Crystal & Symmetry & Case & Functional & Result \\
\hline
Li4Ba & P63/mmc & (10-10) surface, ending in 2 Ba over 2 Ba and, on the other side, ending in 4 Li over Li & DFT (r2SCAN) & average surface energy 0.45 J/m²; average tensile surface stress (τ$_{11}$ + τ$_{22}$)/2 0.2 N/m \\
SnV$_3$ & Pm-3n, cubic & neutral vanadium vacancy defect, V-rich & DFT (r2SCAN) & E$_{form}$ 1.87 eV \\
Ru$_2$Lu$_2$O$_7$(100) & Fd-3m, cubic & outermost layer half a layer of Lu$_2$Ru$_2$, subsurface O & DFT (r2SCAN) & theoretical energy gap at the surface 0.12 eV \\
HgAg$_2$GeO$_4$(111) & Fmm2, orthorhombic & outermost layer half a layer of Hg, subsurface O & DFT (r2SCAN) & average surface energy 0.50 J/m²; average tensile surface stress (τ$_{11}$ + τ$_{22}$)/2 -1.2 N/m \\